r2SCAN run on TiMn₂Pd₈ (C2/m) finished: Ti 3d orbital occupancy per atom = 2.6, DOS-weighted average of E − EF over occupied Ti 3d states = -2.60 eV, Mn 3d orbital occupancy per atom = 5.4, DOS-weighted average of E − EF over occupied Mn 3d states = -3.24 eV, Pd 4d orbital occupancy per atom = 9.4, DOS-weighted average of E − EF over occupied Pd 4d states = -2.99 eV
r2SCAN+rVV10 run on Sb2TeS2 (C2/m) finished: Sb 5s orbital occupancy per atom = 1.9, band center ε_5s − E_VBM of occupied Sb states = -8.68 eV, Sb 5p orbital occupancy per atom = 2.5, Te 5s orbital occupancy per atom = 1.9, band center ε_5s − E_VBM of occupied Te states = -10.84 eV, Te 5p orbital occupancy per atom = 4.3
r2SCAN run on Sc₆Zn₂₃Ge (Fm-3m) finished: smallest zinc–zinc separation d_min = 2.51 angstrom, nearest-neighbour bond length d(Sc–Ge) = 2.63 angstrom
r2SCAN run on RuPt₂Sn₄ (R-3m) finished: partial DOS of Ru 4d states at EF per eV and Ru atom = 1.10, partial DOS of Pt 5d states at EF per eV and Pt atom = 0.25, partial DOS of Sn 5s states at EF per eV and Sn atom = 0.063, partial DOS of Sn 5p states at EF per eV and Sn atom = 0.24
r2SCAN+rVV10 run on ordered Hf₀.₅Ti₀.₅Se₂ (P2/m) finished: mean atoms-in-molecules (AIM) charge on Hf = 2.05 e, mean atoms-in-molecules (AIM) charge on Ti = 1.74 e, mean atoms-in-molecules (AIM) charge on Se = -0.95 e
r2SCAN run on CsHg₂F₅ (Immm) finished: effective mass of electrons along the crystallographic c axis = 0.43 mₑ, b-axis electron effective mass = 0.43 mₑ, conduction-band effective mass along a = 0.46 mₑ
r2SCAN run on Ca3Au3Ga2 (Cmcm) finished: N(EF) = 0.50 per eV per atom
r2SCAN+rVV10 run on Sr(SH)I (P6₃mc) finished: distance to the convex hull = 0.0 meV per atom, cohesive energy Ec = 3.63 eV/atom, mass density = 3.51 g/cc, SOC-corrected formation energy = -1.416 eV/atom
r2SCAN run on TbNi₂B₂ (C2/c) finished: bulk elastic modulus = 174 GPa
r2SCAN run on silver hexafluoroarsenate(V) (AgAsF₆) (R-3) finished: mean Ag Bader volume = 20.2 Å3, mean As Bader volume = 5.1 Å3, mean F Bader volume = 14.4 Å3
r2SCAN+rVV10 run on MgHg2Cd2Te5 (I-4m2) finished: E(VB) − E(VB−1) = 0.00 eV
r2SCAN run on ErCoGa (Pnma) finished: average on-site plus induced spin moment μs per Co = 1.06 μB
r2SCAN run on Nb6FeSn2 (P-62m) finished: nearest-neighbour bond length d(Nb–Fe) = 2.49 angstrom, nearest-neighbour bond length d(Nb–Sn) = 2.86 angstrom
r2SCAN+U run on Bi₁₇W₃O₃₃ (P1) finished: ΔEf = -1.5 eV/atom
r2SCAN run on NaLaMgH₆ (P3) finished: electron band mass = 1.60 mₑ
r2SCAN run on UIr (Cmcm) finished: N(EF) = 1.46 per eV per atom
r2SCAN + SOC run on Sr2ScTaO6 (P21/c) finished: valence-band spin-splitting energy = 0.00 meV, coefficient α of the SOC-induced valence-band spin splitting = 0.00 eV Å, spin-splitting energy ΔE (CB) = 0.00 meV, CB spin-splitting coefficient α = 0.00 eV Å
r2SCAN+rVV10 run on BaPtAs₂ (P2/m) finished: bare plasma frequency ωpl = 2.28 eV, Fermi-surface rms average of vF = 6.81 ×10⁵ m/s, ρ0λ product = 67.6 ×10⁻¹⁶ Ω m², lowest Drude plasma frequency = 1.57 eV, maximum plasma energy ħω_p = 2.80 eV, ρλ along the most favorable axis = 45.6 ×10⁻¹⁶ Ω m²
r2SCAN+rVV10 run on TlPbPuBr₆ (P-31c) finished: calculated minimum direct band gap = 1.13 eV, calculated band gap with SOC = 0.96 eV
r2SCAN run on YPdSi₂ (Pnma) finished: calculated E_gap = 0.0 eV
r2SCAN+U+rVV10 run on K2NiI4 (P-1) finished: nearest-neighbour bond length d(Ni–I) = 2.59 angstrom, nearest-neighbour bond length d(K–I) = 3.53 angstrom
r2SCAN run on TaNi₂Pt₆ (C2/m) finished: nearest-neighbour bond length d(Ta–Pt) = 2.65 angstrom, nearest-neighbour bond length d(Ni–Pt) = 2.68 angstrom, smallest platinum–platinum separation d_min = 2.70 angstrom
r2SCAN run on Mn₁₂SiP₃ (P1) finished: partial DOS of Mn 3d states at EF per eV and Mn atom = 0.64, partial DOS of Si 3p states at EF per eV and Si atom = 0.34, partial DOS of P 3p states at EF per eV and P atom = 0.18
r2SCAN run on SrPt₂In (R-3m) finished: width of the photon-energy range with hyperbolic dispersion = 0.17 eV, avg. Im ε_inter for λ from 800 to 2500 nm = 25